Simulation summary

K2BiNpO6 in Fm-3m, No. 225 by r²SCAN shifted to the HSE06 gap => long-wavelength index of refraction 2.31, ε_inf 5.33, refractive index at 589 nm 2.47, direct-transition absorption onset at α = 1 × 10⁴ cm⁻¹ 3.07 eV, calculated blueshift of the absorption onset from the bandgap 1.01 eV, direct-transition absorption onset at α = 10 × 10⁴ cm⁻¹ 3.85 eV
Cu3AuS2 in P1, No. 1 by r²SCAN => Pugh's ductility index (B/G) 3.21, vl 3.50 km s⁻¹, transverse wave speed cT 1.64 km s⁻¹, mean sound speed 1.85 km s⁻¹, Debye temp. 212 K, κph,min 0.56 W/m·K